Simulation summary

Crystal & Space group & Case & Functional & E_vac − EF [eV] \\
\hline
CeRuRh & Imma & (001) surface & r2SCAN meta-GGA & 3.4 \\
ZrAsTe(011) surface & No. 71 & - & r2SCAN+rVV10 & 5.1 \\
Pd₆Te(101̄7) surface & No. 166 & - & r2SCAN+rVV10 & 4.9 \\
Nb₃Te(110) surface & No. 223 & - & r2SCAN meta-GGA & 3.9 \\
NiAs-type MnSb & P63/mmc & (10-11) surface & r2SCAN meta-GGA & 4.1 \\
SmNiZn₂(010) surface & No. 63 & spin polarization neglected & r2SCAN meta-GGA & 2.8 \\
Pd₂Ag₂Al(105) surface & No. 139 & - & DFT (PBEsol) & 4.8 \\
NbRhP(112) surface & No. 62 & - & r2SCAN meta-GGA & 4.5 \\